Q: What does r²SCAN give for CuGa3O5 (#12)?
A: The formation energy is -1.79 eV/atom.

Task: estimate the r²SCAN result for CaIr2O5 (#12).
Answer: formation energy -1.39 eV/atom

Q: What does r²SCAN+U give for wolframite-type FeO4W?
A: The net magnetization is 0.00 μB/atom.

Q: What does r²SCAN give for NiPd (#123)?
A: The formation energy is 0.03 eV/atom.

Q: What does r²SCAN+rVV10 give for Co2B2O3Se3 (P1)?
A: The density is 4.94 g cm⁻³, the ΔE vs. competing phases is 67 meV per atom, the cohesive energy is 5.32 eV/atom and the density of states at the Fermi level is 0.17 per eV per atom.

Task: estimate the r²SCAN result for alpha-Al2S4Zn.
Answer: calculated E_gap 2.92 eV
As measured, it has a band gap of 3.42 eV (spinel).

Task: estimate the r²SCAN+rVV10 result for SrNbVO6 (P212121).
Answer: volume per atom 13.1 Å^3/atom

Task: estimate the r²SCAN+U result for Ga2Mn5O8 (#121).
Answer: site magnetic moment (max.) 4.02 μB, saturation magnetisation μ_0M_s 0.00 T and energy of the lowest non-ferromagnetic order relative to the ferromagnetic state -133 meV per magnetic atom

Task: estimate the r²SCAN result for Au4Cu2La (#15).
Answer: volume per atom 18.4 Å^3/atom

Q: What does HSE give for KLa5LiMoO18Tc4 (#7)?
A: The formation energy is -2.52 eV/atom.

Q: What does r²SCAN+rVV10 give for Bi2CuInO6 (#1)?
A: The volume per atom is 13.3 Å^3/atom.

Q: What does r²SCAN give for Hf3N4Sc (100) (#221)?
A: The surface energy σ is 1.62 J m⁻².

Task: estimate the r²SCAN result for FeCoIrPt (P4/mmm).
Answer: formation energy -0.17 eV/atom

Task: estimate the r²SCAN result for Sb3Sr3V (#62).
Answer: net magnetization 0.00 μB/atom

Task: estimate the r²SCAN+rVV10 result for Co3CrSc2 (10-12) (#194).
Answer: E_vac − E_F 3.54 eV

Task: estimate the r²SCAN result for C3In5 (#147).
Answer: net magnetization 0.00 μB/atom

Q: What does r²SCAN+U+rVV10 give for CoF6Sb (#143)?
A: The density is 4.59 g cm⁻³ and the ΔE vs. competing phases is 42 meV per atom.

Task: estimate the r²SCAN result for LiMg2Cr8GaC4 (Ama2).
Answer: B_0 107 GPa

Task: estimate the GGA-PBEsol result for BFe2Mn (201) (#62).
Answer: E_vac − E_F 4.68 eV

Q: What does r²SCAN give for NbNiSi (#63) (remark: the magnetic order is undecided)?
A: The site magnetic moment (max.) is 0.20 μB, the saturation magnetisation μ_0M_s is 0.00 T, the absolute DOS spin polarization at E_F is 0.00 % and the energy of the lowest non-ferromagnetic order relative to the ferromagnetic state is -1 meV per magnetic atom.

Task: estimate the r²SCAN+rVV10 result for TiP3N6 (P21/c).
Answer: density 3.58 g cm⁻³, ΔE vs. competing phases 63 meV per atom and cohesive energy 5.17 eV/atom

Task: estimate the r²SCAN result for Ti7Ga (Fm-3m).
Answer: density 4.97 g cm⁻³, ΔE vs. competing phases 93 meV per atom, cohesive energy 4.53 eV/atom and density of states at the Fermi level 1.11 per eV per atom

Task: estimate the r²SCAN+U result for TiTcO4 (P21/c).
Answer: B_0 242 GPa

Task: estimate the r²SCAN+rVV10 result for Y2PtP2S (Cm).
Answer: formation energy -1.48 eV/atom